Simulation summary

LiFe3PdP12 (R-3) by r²SCAN -> ΔE_f -0.4 eV/atom
LiSbSe₂ (C2/c, #15) by r²SCAN -> ΔE_f -0.7 eV/atom
SrRu2P2 (I4/mmm) by r²SCAN -> ΔE_f -1.0 eV/atom
LaTc₄Ge₂ (Cmmm, #65) by r²SCAN -> ΔE_f -0.5 eV/atom
Ba3Au2O6 (Pmmm) by r²SCAN -> ΔE_f -1.8 eV/atom
LiMgPdSi (F-43m) by r²SCAN -> ΔE_f -0.5 eV/atom
H5IO3 (P21) by r²SCAN+D4 -> ΔE_f -0.9 eV/atom
Hg₂Zn₂(SO₄)₃ (C2, #5), no spin by r²SCAN+rVV10 -> ΔE_f -1.4 eV/atom
Ti₂VAu (P4₂/mmc, #131) by r²SCAN+rVV10 -> ΔE_f -0.3 eV/atom
LaMgNiIn₃ (Cmcm, #63) by r²SCAN -> ΔE_f -0.5 eV/atom
Tl₂SrO₂ (R3̄m, #166) by r²SCAN -> ΔE_f -1.6 eV/atom
K₃Li₂Au (P4/nmm, #129), no spin by r²SCAN -> ΔE_f -0.2 eV/atom